First-principles data

With r2SCAN, we obtain for In2PaVO8 [Cmmm, orthorhombic] an effective electron mass in the c direction of 1.2 mₑ, a me* along a of 2.8 mₑ and an electron effective mass along [010] of 3.8 mₑ.
Calculations on (H3O)PF6 [P-1, triclinic] with r2SCAN+rVV10 yield an effective mass of electrons at an angle of 18° to [11−1] of 0.56 mₑ, an effective mass of electrons at an angle of 13° to [011] of 0.59 mₑ and an effective mass of electrons at an angle of 32° to [1−10] of 0.64 mₑ.
With r2SCAN+rVV10, we obtain for Ca3PbCl8 [R-3m, rhombohedral] an electron effective mass in the ab plane of 1.1 mₑ and an effective electron mass in the c direction of 12 mₑ.
Calculations on ordered NbIrGe0.5Si0.5 [Pm, monoclinic] with r2SCAN yield an electron effective mass along [101] of 0.25 mₑ, an electron effective mass along [010] of 0.29 mₑ and an electron effective mass along [10−1] of 0.29 mₑ.
Calculations on Cs2TlBi [P2_1/m, monoclinic] with r2SCAN+rVV10 yield an electron effective mass along [010] of 0.47 mₑ, an effective mass of electrons at an angle of 5° to the crystallographic a axis of 1.0 mₑ and an electron effective mass along a direction 5° from the reciprocal axis c* of 1.2 mₑ.
Calculations on Fr2Rh3Se4 [Fmmm, orthorhombic] with r2SCAN+rVV10 yield a me* along a of 2.2 mₑ and an electron effective mass along [010] of 3.4 mₑ.
Calculations on MgS [P6_3/m, hexagonal] with r2SCAN+rVV10 yield an electron effective mass in the ab plane of 0.35 mₑ and an effective electron mass in the c direction of 0.34 mₑ.
Calculations on RbMgInF6 [Imma, orthorhombic] with r2SCAN yield an electron effective mass along [010] of 0.59 mₑ, a me* along a of 0.67 mₑ and an effective electron mass in the c direction of 0.70 mₑ.
With r2SCAN+U+rVV10, we obtain for KTlFeBr5 [C2/c] an effective mass of electrons at an angle of 3° to the crystallographic a axis of 22 mₑ, an electron effective mass along a direction 3° from the reciprocal axis c* of 30 mₑ and an electron effective mass along [010] of 31 mₑ.
Calculations on K2Cd(SeO3)2 [R-3m, rhombohedral] with r2SCAN yield an electron effective mass in the ab plane of 0.62 mₑ and an effective electron mass in the c direction of 1.4 mₑ.
With r2SCAN+rVV10, we obtain for K2SrNpCl8 [P2/m] an effective electron mass in the c direction of 9.9 mₑ.
Calculations on RbNa2TaO4 [I-42m, tetragonal] with r2SCAN yield an electron effective mass in the ab plane of 0.56 mₑ and an effective electron mass in the c direction of 0.60 mₑ.
Calculations on vergasovaite (Cu3MoO5(SO4)) with r2SCAN yield an effective electron mass in the c direction of 5.5 mₑ, an electron effective mass along [010] of 14 mₑ and a me* along a of 29 mₑ.
With r2SCAN, we obtain for Cu4GeS4 [P2_1/c, monoclinic] an effective mass of electrons at an angle of 5° to [10−1] of 0.16 mₑ, an electron effective mass along [010] of 0.20 mₑ and an effective mass of electrons at an angle of 4° to [101] of 0.21 mₑ.
With r2SCAN, we obtain for TlBa2BiO6 [C2/m, monoclinic] an electron effective mass along [010] of 0.48 mₑ, an electron effective mass along a direction 7° from the reciprocal axis c* of 0.50 mₑ and an effective mass of electrons at an angle of 7° to the crystallographic a axis of 0.67 mₑ.
With r2SCAN, we obtain for KAgPdF6 [P312, trigonal] an electron effective mass in the ab plane of 11 mₑ and an effective electron mass in the c direction of 11 mₑ.